DFT results

scalar-relativistic r²SCAN gives the isolated neutral Mg–Se diatomic system (projectile: Se, target: Mg at rest, energy: lab frame, scattering: classical, potential: repulsive part, state: lowest found) (remark: not checked against measurements) a nuclear stopping cross section at 425 eV of 481 eV Å², a nuclear stopping cross section at 1275 eV of 831 eV Å², a nuclear stopping cross section at 4249 eV of 1390 eV Å² and a nuclear stopping cross section at 12748 eV of 1900 eV Å².